Calculated properties

- Hg3 Mg1 S2 Se2 in R3m, no. 160, (0001) biaxial strain, ε = -2%: LDA total energy per atom referenced to zero strain 6.275 meV per atom, average in-plane normal stress (+ tensile, − compressive) -1.914 GPa
- lanthanum nickel gold silicide (La$_2$Ni$_4$AuSi$_3$) in P-4m2, no. 115: r2SCAN mass density 7.880 g/cm^3, mean nearest-neighbour (NN) spacing 2.527 Å, lattice constant a 4.155 Å, lattice parameter c 9.690 Å, ⟨d$_{NN}$⟩ (Au site, 4-fold coordination) 2.508 Å
- intermetallic V$_3$Nb$_2$ in R-3m, no. 166: SevenNet-l3i5 (machine-learned potential) K$_0$ 170 GPa
- C8 Si5 Ti3 in P3m1, no. 156: MGGAC calculated band-gap energy 1.5 eV